Simulation summary

gaseous OsO3 by ωB97X-D3(BJ) => dipole moment 0.00 D
gaseous Mo(SiClF2)Cl3 by ωB97X-D3(BJ) => dipole moment 2.57 D
gaseous SeH(OMe) by PBE0-D3(BJ) => dipole moment 1.39 D, HOMO energy -6.79 eV, theoretical HOMO-LUMO gap 5.56 eV, zero-point energy 129.5 kJ/mol, standard entropy at 298 K 299 J/(mol K), harmonic wavenumber of the strongest infrared band 1077 cm-1
gaseous Ta(NtBu)Cl3, name: (tert-butylimido)trichlorotantalum by ωB97M-V without VV10//ωB97X-D3(BJ) => dipole moment 2.14 D
gaseous Cr(CO)5(PF3) by PBE0-D3(BJ) => dipole moment 0.09 D, HOMO energy -7.51 eV, theoretical HOMO-LUMO gap 6.03 eV, zero-point energy 143.2 kJ/mol, standard entropy at 298 K 540 J/(mol K), harmonic wavenumber of the strongest infrared band 2096 cm-1
gaseous Sc(Me-amd)Cp2, Me-amd: N,N'-dimethylacetamidinate by PBE0-D3(BJ) => dipole moment 2.48 D, HOMO energy -5.55 eV, theoretical HOMO-LUMO gap 4.82 eV, zero-point energy 786.0 kJ/mol, standard entropy at 298 K 583 J/(mol K)
gaseous Rh(C5Me5)(cod), cod: 1,5-cyclooctadiene by PBE0-D3(BJ) => dipole moment 1.31 D, HOMO energy -5.00 eV, theoretical HOMO-LUMO gap 4.69 eV, zero-point energy 1064.4 kJ/mol, standard entropy at 298 K 607 J/(mol K), harmonic wavenumber of the strongest infrared band 3000 cm-1
gaseous B(NMe2)2 by PBE0-D3(BJ) => dipole moment 1.54 D, HOMO energy -4.62 eV, theoretical HOMO-LUMO gap 4.05 eV, zero-point energy 443.4 kJ/mol, standard entropy at 298 K 392 J/(mol K), harmonic wavenumber of the strongest infrared band 1593 cm-1